First-principles data

Within MACE-MPA-0 (machine-learned potential), N2 Si1 Zn1 in #156 (at p = 3 GPa) is found to have a wavenumber of the lowest-lying optical phonon at the Brillouin zone centre (negative if imaginary) of 160.8 cm-1.